1. Si(001)-(2×1):Br, neutral In atom on Si's site, 2.36 nm² surface cell: r²SCAN+rVV10 (remark: this method missed its lab check) E_seg, 9th → 6th layer (negative if favorable) -0.04 eV, E_seg (layer 9 → layer 1), with that site's Br released as ½ Br2(g), negative if favorable 0.68 eV